Computed values

Compound, Case, Method, Remark, Relative energy with respect to the ferroelectric Pca2_1 film [meV per formula unit]
polar orthorhombic (Pca21) HfO2 with Sc on 12.5% of the cation sites and compensating vacancies on 3.12% of the O sites, "coherent with the (001) plane of the polar phase at -2% biaxial strain, in its own most stable orientation, one SQS supercell (Hf28Sc4O62)", HSE06 on r2SCAN+rVV10 geometries, not checked against measurements, -32.5
polar orthorhombic (Pca21) ZrO2 with Ga on 6.25% of the cation sites and compensating vacancies on 1.56% of the O sites, "coherent with the (001) plane of the polar phase at +1% biaxial strain, in its own most stable orientation, one SQS supercell (Zr30Ga2O63)", r²SCAN, not checked against measurements, -4.3